First-principles data

With transition-state theory on ωB97M(2)//PBE0-D3(BJ), we obtain for the gas-phase reaction Mo(NEt2)5 → Mo(NHEt)(NEt2)4 + C2H4 (remark: not checked against measurements) a log10 of the high-pressure-limit unimolecular rate constant k∞ in s⁻¹ at 200 °C of -16.7, a log10 of the high-pressure-limit unimolecular rate constant k∞ in s⁻¹ at 300 °C of -11.4 and a log10 of the high-pressure-limit unimolecular rate constant k∞ in s⁻¹ at 400 °C of -7.7.
Calculations on the gas-phase reaction P(NHMe)3 → PH(NHMe)2 + HN=CH2 with transition-state theory on CCSD(T)//PBE0-D3(BJ) (remark: not checked against measurements) yield a log10 of the high-pressure-limit unimolecular rate constant k∞ in s⁻¹ at 200 °C of -17.6, a log10 of the high-pressure-limit unimolecular rate constant k∞ in s⁻¹ at 300 °C of -12.2 and a log10 of the high-pressure-limit unimolecular rate constant k∞ in s⁻¹ at 400 °C of -8.4.
Calculations on the gas-phase reaction InH2(NHtBu) → InH + tBuNH2 with transition-state theory on CCSD(T)//PBE0-D3(BJ) (remark: not checked against measurements) yield a log10 of the high-pressure-limit unimolecular rate constant k∞ in s⁻¹ at 200 °C of -7.7, a log10 of the high-pressure-limit unimolecular rate constant k∞ in s⁻¹ at 300 °C of -4.0 and a log10 of the high-pressure-limit unimolecular rate constant k∞ in s⁻¹ at 400 °C of -1.4.
Calculations on the gas-phase reaction AsH2Ph → AsH + C6H6 with transition-state theory on ωB97M(2)//PBE0-D3(BJ) (remark: not checked against measurements; the program warned about an electronic state; the products need a change of spin) yield a log10 of the high-pressure-limit unimolecular rate constant k∞ in s⁻¹ at 200 °C of -7.9, a log10 of the high-pressure-limit unimolecular rate constant k∞ in s⁻¹ at 300 °C of -4.1 and a log10 of the high-pressure-limit unimolecular rate constant k∞ in s⁻¹ at 400 °C of -1.5.
With transition-state theory on r2SCAN-D4//PBE0-D3(BJ), we obtain for the gas-phase reaction PH2Me → PH + CH4 (remark: not checked against measurements; the program warned about an electronic state; the products need a change of spin) a log10 of the high-pressure-limit unimolecular rate constant k∞ in s⁻¹ at 200 °C of -14.7, a log10 of the high-pressure-limit unimolecular rate constant k∞ in s⁻¹ at 300 °C of -9.6 and a log10 of the high-pressure-limit unimolecular rate constant k∞ in s⁻¹ at 400 °C of -6.1.
With transition-state theory on ωB97M-V//PBE0-D3(BJ), we obtain for the gas-phase reaction As(NiPr2)3 → As(NHiPr)(NiPr2)2 + propene (remark: not checked against measurements) a log10 of the high-pressure-limit unimolecular rate constant k∞ in s⁻¹ at 200 °C of -16.0, a log10 of the high-pressure-limit unimolecular rate constant k∞ in s⁻¹ at 300 °C of -10.8 and a log10 of the high-pressure-limit unimolecular rate constant k∞ in s⁻¹ at 400 °C of -7.1.
Calculations on the gas-phase reaction GeMe3(NHiPr) → GeMe3(NH2) + propene with transition-state theory on CCSD(T)//PBE0-D3(BJ) (remark: not checked against measurements) yield a log10 of the high-pressure-limit unimolecular rate constant k∞ in s⁻¹ at 200 °C of -16.9, a log10 of the high-pressure-limit unimolecular rate constant k∞ in s⁻¹ at 300 °C of -11.7 and a log10 of the high-pressure-limit unimolecular rate constant k∞ in s⁻¹ at 400 °C of -8.0.
With transition-state theory on ωB97M(2)//PBE0-D3(BJ), we obtain for the gas-phase reaction SiMe3(OEt) → SiMe3(OH) + C2H4 (remark: not checked against measurements) a log10 of the high-pressure-limit unimolecular rate constant k∞ in s⁻¹ at 200 °C of -16.4, a log10 of the high-pressure-limit unimolecular rate constant k∞ in s⁻¹ at 300 °C of -11.1 and a log10 of the high-pressure-limit unimolecular rate constant k∞ in s⁻¹ at 400 °C of -7.4.